With r2SCAN on HSE06 geometries, we obtain for the Sn_Ga–Mn_Ga pair in wurtzite GaN [P63mc] (charge +1, spin 2, about C1 symmetry, nucleus: Ga with 4 N at 1.94 to 1.96 Å, 3.16 Å from the atom with the most spin) a ⁶⁹Ga quadrupolar coupling constant C_Q of 5.87 MHz and a net spin within the atom's Voronoi cell of 0.011 electrons. With DD-PBE0 on HSE06 geometries, we obtain for the Ti_Ga–Al_Ga pair in monoclinic Ga2O3 (charge 0, spin 1/2, on the Ga site with 6 O at a mean 2.00 Å and the Ga site with 6 O at a mean 2.00 Å, about C1 symmetry, nucleus: Ga with 4 O at 1.83 to 1.86 Å, 3.46 Å from the atom with the most spin) a ⁶⁹Ga quadrupolar coupling constant C_Q of 15.0 MHz and a net spin within the atom's Voronoi cell of 0.000 electrons.